Computed values

formula; symmetry; method; remark; energy of mixing from AgCl and NaCl in the Fm-3m structure [meV/atom]
NaAgCl2; P4/mmm; PW91; doubtful: it includes the strain energy of another functional's geometry; -5.931